Computed values

CsZnVO4 [Pna21]
functional: r2SCAN
D_calc: 4.05 g/cm³
energy relative to competing phases: -30 meV atom⁻¹
cohesive energy of the solid: 4.92 eV atom⁻¹

TcCoAl4 [Cmmm, orthorhombic]
functional: r2SCAN
D_calc: 5.47 g/cm³
cohesive energy of the solid: 4.68 eV atom⁻¹
D(EF): 0.055 per eV per atom

zinc blende ScP
functional: r²SCAN+rVV10
D_calc: 2.45 g/cm³
cohesive energy of the solid: 5.01 eV atom⁻¹
expt.: ScP (Fm-3m): density = 3.364 g/cm³ (X-ray), cohesive energy = 1062 kJ/mol (heats of formation)

SmIrSb [Pnma]
functional: r2SCAN
D_calc: 11.72 g/cm³
energy relative to competing phases: -10 meV atom⁻¹
D(EF): 0.46 per eV per atom

ThPd2Al3 [P6/mmm, hexagonal]
functional: r²SCAN+rVV10
D_calc: 8.09 g/cm³
energy relative to competing phases: -99 meV atom⁻¹
cohesive energy of the solid: 5.31 eV atom⁻¹
D(EF): 0.32 per eV per atom

ScNi2Ga [Fm-3m]
functional: r2SCAN
D_calc: 7.18 g/cm³
energy relative to competing phases: 17 meV atom⁻¹
cohesive energy of the solid: 4.60 eV atom⁻¹
D(EF): 0.57 per eV per atom

ZrSiTe [Cmcm, orthorhombic]
functional: PBE
D_calc: 5.40 g/cm³
cohesive energy of the solid: 5.20 eV atom⁻¹
D(EF): 0.26 per eV per atom
expt.: ZrSiTe (tetragonal, P4/nmm): density = 6.309 g/cm³ (X-ray density from lattice parameters)

Li2MgCl4 [Cmmm]
functional: r2SCAN
D_calc: 2.19 g/cm³
energy relative to competing phases: -1 meV atom⁻¹
cohesive energy of the solid: 3.55 eV atom⁻¹